First-principles data

crystal & symmetry & functional & result \\
\hline
Ac2GaN3 & C2/c, no. 15 & r2SCAN & net magnetic moment μ 0.0 μB per atom \\
Zr2BS MAX phase & - & r2SCAN & shear modulus G 108 GPa; Young's modulus E 260 GPa \\
Cu3TaTe4 & P3m1, no. 156 & r2SCAN+rVV10 & average volume per atom 24 Å³/atom \\
Y3Cu6Sn5 & Immm, no. 71 & r2SCAN & formation energy -0.4 eV per atom \\
Mn2GaB2 & Cmmm & r2SCAN & average volume per atom 10 Å³/atom \\
BiAl2O3F3 & P31m, no. 157 & r2SCAN+D4 & calculated Eg 5.3 eV \\
Sc4NiAu3Pb4 & I-42m, no. 121 & r2SCAN & shear modulus G 39 GPa; Young's modulus E 102 GPa \\
InCrS2 & P2/c, no. 13 & r2SCAN & incompressibility 62 GPa \\